Crystal; Space group; Case; Theory; Result
Ti6HfAl; P-6m2; +1% biaxial strain in the (0001) plane; WC; "electronic density of states near the Fermi level (within about 0.2 eV) 0.920 states/eV per atom; strain energy Es 2.281 meV per atom; average in-plane stress (tensile positive) 2.034 GPa"
Ta4GaInC2; P-6m2, No. 187; on the lattice of Ta4GaAlC2; HSE06; electronic density of states near the Fermi level (within about 0.2 eV) 0.303 states/eV per atom
Heusler NbRu2Ga; -; -; PBEsol; "electronic density of states near the Fermi level (within about 0.2 eV) 0.073 states/eV per atom; ħω_p (directional average) 1.762 eV; directionally averaged resistivity–mean free path product 79.48 10⁻¹⁶ Ω m²"
D022 VNi3; I4/mmm, No. 139; -; HSEsol; "electronic density of states near the Fermi level (within about 0.2 eV) 0.340 states/eV per atom; mean Fermi speed 4.753 10⁵ m/s"